Q: What does r²SCAN give for the (010) surface of V8MoTc2 (C2/m)?
A: The work function is 4.7 eV.

Q: What does r²SCAN give for the (111) surface of Hf6Co16Si7 (Fm-3m)?
A: The surface energy is 2.5 J/m2.

Q: What does r²SCAN give for cubic Ti₂C?
A: The bulk modulus is 148 GPa.

Q: What does r²SCAN give for Ca₂CdP₂ (Cmc2₁)?
A: The density is 3.56 g/cm³, the energy above competing phases is -49 meV/atom and the cohesive energy is 3.49 eV/atom.

Q: What does r²SCAN give for orthorhombic PtSi?
A: The shear modulus is 76 GPa and the Young's modulus is 202 GPa.

Task: estimate the r²SCAN result for Zr₄Co₂In₄Pb (P2/m).
Answer: net magnetic moment 0.0 μB/atom

Task: estimate the derived from G0W0@HSE06 result for GaAl2N3 (Cm).
Answer: widening of HSE06's gap by G0W0 0.86 eV

Q: What does r²SCAN give for VPt₄ (I4/m)?
A: The volume is 15 Å³/atom.

Q: What does r²SCAN give for TiNb₁₂Al₃ (Pmmm)?
A: The net magnetic moment is 0.0 μB/atom.

Q: What does r²SCAN give for MgCu₆Al₆ (Immm)?
A: The density is 5.22 g/cm³, the energy above competing phases is 23 meV/atom, the cohesive energy is 3.81 eV/atom and the states at Fermi level is 0.28 per eV per atom.

Q: What does r²SCAN give for ScNi₅(213̄1) surface (P6/mmm)?
A: The work function is 4.4 eV.

Q: What does G0W0@r2SCAN give for LiScO₂ (I4₁/amd)?
A: The computed least direct gap by G0W0 with spin-orbit coupling is 6.78 eV and the computed excess of the least direct gap over the band gap by G0W0 with spin-orbit coupling is 0.00 eV.

Q: What does r²SCAN give for Y₃IrO (Cmcm)?
A: The volume is 20 Å³/atom.

Task: estimate the HSE result for Ba(OCN)I (Pnma).
Answer: computed band gap 5.7 eV

Q: What does r²SCAN give for HfTa2B4 (Immm)?
A: The bulk modulus is 284 GPa.

Q: What does r2SCAN+U+rVV10 give for Li₄Sn₃V₅O₁₆ (P1)?
A: The volume is 11 Å³/atom.